Compound  Symmetry  Case  Method  Remark  Result  lab value
Pt6Cu5Sb  -  (001) film, about 12 Å thick (on the ordered crystal's own axes)  HSE12  -  calculated band-gap energy 0.00 eV  -
Y2Ru3CoSi4  P-4m2  Fe substitutional on Co, 1 in 4  DFT-PBEsol  -  density of electronic states g(E) within roughly 0.4 eV on either side of the Fermi level 0.528 states/eV per atom  -
K2PdSe2  Cmc21  -  DFT-HSE06  -  bulk modulus B 29 GPa  -
Cr2NiB2  P4/mbm  N substitutional on B, 1 in 16  DFT-HSE06  -  density of electronic states g(E) within roughly 0.4 eV on either side of the Fermi level 0.456 states/eV per atom  -
Mo6Cr7  R-3m  -  HSEsol  -  density of electronic states g(E) within roughly 0.4 eV on either side of the Fermi level 0.734 states/eV per atom  -
Ba2AgIn7  P-4m2  neutral In vacancy defect (site 3 of 5), 30-atom cell, from the pure elements  r2SCAN+SOC  doubtful: it includes the strain energy of another functional's geometry  formation energy 0.81 eV  -
CdSe  P42/mnm  (001) surface, 8.6 Å film  DFT-PBEsol  -  EA 4.27 eV  CdSe (wurtzite, P63mc): electron affinity = 4.95 eV (300 K)
(100)-oriented tetragonal YOCl surface  -  3.9 Å film  DFT-PBEsol  -  calculated band-gap energy 5.12 eV  -
Ca4GeTeSe4  I4/m  -  DFT-HSE06  -  formation energy per atom -1.70 eV per atom  -
Ba2AuSn3  Fmmm  Al substitutional on Sn (site 1 of 2), 1 in 12  DFT-PBEsol  -  ΔE_sub 0.39 eV  -
(100)-oriented WRu4Al3 surface  I4/mmm  8.5 Å film  DFT-HSE06  -  density of electronic states g(E) within roughly 0.2 eV on either side of the Fermi level 0.390 states/eV per atom  -
AsP3  -  Te substituting for As in a sheet, 1 in 12  DFT-PBEsol  doubtful  E_vac − E_VBM 4.76 eV  -
(101)-oriented Rb2TeBr6 surface  I4/m  6.2 Å film  HSEsol  -  EA 3.59 eV  -
CoI3  C2/m  -  r2SCAN+rVV10  -  calculated band-gap energy 0.88 eV  -
ordered Hf0.75Zr0.25Se0.75Te1.25  P3m1  I substitutional on Te (site 1 of 5), 1 in 20  DFT-r2SCAN  doubtful: it includes the strain energy of another functional's geometry  ΔE_sub -0.18 eV  -
(010)-oriented MgZn2S3 surface  Imm2  5.8 Å film  DFT-r2SCAN  -  E_vac − E_VBM 6.65 eV  -
Ta7Ag  Im-3m  -  DFT-PBEsol  -  V/N 17.4 A^3/atom  -
CdHg2ZnS4  P3m1  (11-20) surface, 10.1 Å film  Stillinger-Weber (force field)  -  surface energy γ 0.81 J/m^2  -
(100)-oriented UIrSi3 surface  I4mm  8.2 Å film  DFT (LDA)  -  vacuum work function 4.39 eV  -
Ti4C2AsP  P-6m2  -  DFT-PBEsol  -  density of electronic states g(E) within roughly 0.2 eV on either side of the Fermi level 0.578 states/eV per atom; modulus of rigidity (Hill average) 86.71 GPa; Young's modulus (Voigt–Reuss–Hill average) 225.7 GPa; second-order elastic constant C11 248.8 GPa; second-order elastic constant C12 160.3 GPa; second-order elastic constant C13 141.0 GPa  -
K2LiAg3V2O8  P-4  -  DFT-HSE06  -  electron band mass 0.84 m0  -
(100)-oriented ScNi2B2C surface  I4/mmm  5.0 Å film  r2SCAN+rVV10  -  density of electronic states g(E) within roughly 0.2 eV on either side of the Fermi level 0.618 states/eV per atom  -
Pb4SnS4Se  Cm  neutral F interstitial, 30-atom cell, from the pure elements  PET-MAD-S 1.6 (machine-learned potential)  -  formation energy -2.81 eV  -
In5N2P3  Cm  neutral P vacancy defect (site 3 of 3), 30-atom cell  DFT-PBEsol  -  calculated largest spacing between adjacent energy levels near the Fermi level 0.205 eV; calculated HOMO-LUMO gap 0.000 eV  -